First-principles data

When Ag₂HCl in No. 166 is calculated with GGA-PBE, the calculated energy band gap is 0.4 eV.

We ran GGA-PBE on LiScFe₂O₄ in No. 123 and found that its calculated energy band gap is 0.0 eV.

We ran HSE06@PBE on ZrGe₃O₈ in No. 21 (under biaxial strain of +1% in the (001) plane) and found that its calculated energy band gap is 3.8 eV.

We ran GGA-PBEsol on Cr₄MoCAs₄ in No. 156 and found that its calculated energy band gap is 0.0 eV.

We ran GGA-PBE on 21R-SiC (+4.5% [11̄00] uniaxial strain) and found that its calculated energy band gap is 1.5 eV. In experiments on unstrained SiC (21R, R3m), the band gap is 2.86 eV (exciton energy gap, at 4.2 or 6 K).

When Zn2HfSnO6 in R3 (-0.5% uniaxial strain along [11-20]) is calculated with HSE06@PBE, the calculated energy band gap is 4.6 eV.

We ran HSEsol on Ga3As2Sb in P3m1 and found that its calculated energy band gap is 0.0 eV.

When InGaNSb in No. 156 (biaxially strained by +3% in the (0001) plane, cell otherwise fixed) is calculated with GGA-PBE, the calculated energy band gap is 0.0 eV.